We ran transition-state theory on r2SCAN+rVV10 on the reaction Si-OH + CH3OH → Si-OCH3 + H2O of one molecule with one Si-OH bond in amorphous SiO2 with one OH group to six Si (modelled as Si36O75H6) (at one 1.61 Å bond picked for a low transition state, with the attacked Si bonded to 4 O, and the leaving O to 1 H and 1 Si at an angle of 121° to the bond) (remark: not checked against measurements; the glass is a bond-switching model; may be several orders of magnitude too high; the highest of 2 saddles; no tunnelling or back reaction) and found that its decadic logarithm of the rate coefficient in s⁻¹ for a molecule in the site neighbouring the bond at 25 °C is -7.3. We ran transition-state theory on r2SCAN+rVV10 on the reaction Ca-O + NH3 → Ca-NH2 + H-O of one molecule with one Ca-O bond in amorphous CaMgSi2O6 (at one 2.36 Å bond picked as typical, with the attacked Ca bonded to 6 O, and the leaving O to 1 Si, 1 Mg and 1 Ca at angles of 104° and 129° to the bond) (remark: not checked against measurements; a learned potential made the glass; other bonds change too; may be several orders of magnitude too high; the search is unsure in glasses with a metal; includes the molecule's move from another atom, where it may react more easily; the attacked bond doesn't fully break; no tunnelling or back reaction) and found that its decadic logarithm of the rate coefficient in s⁻¹ for a molecule in the site neighbouring the bond at 25 °C is -26.5. When inward transport of silicon atoms at the (100)-oriented copper surface (1.7 Si atoms/nm², from its most stable site on the surface to that 2.15 to 4.3 Å deep) is calculated with RPBE + harmonic transition-state theory on rescaled rev-vdW-DF2 geometries and vibrations (remark: not checked against measurements; a whole plane shifted sideways, so it may depend on the slab's size; the saddle leads to a state with a displaced host atom), the log₁₀(k/s⁻¹) at 200 °C is -10.4, the log₁₀(k/s⁻¹) at 300 °C is -6.4 and the log₁₀(k/s⁻¹) at 400 °C is -3.6.